Simulation summary

- CsNa2BN2 in I4/mmm: RPA@r²SCAN formation energy -0.62 eV per atom
- orthorhombic CuPtSn8 in C222: PET-MAD-S 1.6 (machine-learned potential) formation energy -0.03 eV per atom
- trigonal CaMg2S3 in P-3m1: r2SCAN formation energy -1.91 eV per atom
- tetragonal MgCdPb2N4 in I-4: PBEsol formation energy 0.32 eV per atom
- tetragonal Mg4RhCd in P4/mmm: r²SCAN+SOC (remark: doubtful: it includes the strain energy of another functional's geometry) formation energy -0.25 eV per atom
- rhombohedral CrAlH6 in R-3: RPA@r²SCAN formation energy 0.09 eV per atom
- monoclinic Fe2Mn3Ni in C2/m: PET-OMat-S (machine-learned potential) (remark: not the ground state) formation energy 0.01 eV per atom
- CdSnSeTe in P3m1: rVV10 formation energy -0.28 eV per atom
- monoclinic Ba2GaTe4 in P21/m: r2SCAN formation energy -1.36 eV per atom
- rhombohedral Nb2Ti3Ir in R-3m: revTPSS (remark: doubtful: it includes the strain energy of another functional's geometry) formation energy -0.32 eV per atom
- CaHgZn2Te4 in I-4: PBEsol formation energy -0.53 eV per atom
- tetragonal BaMg4Pb2Si in P4/mmm: PBEsol formation energy -0.27 eV per atom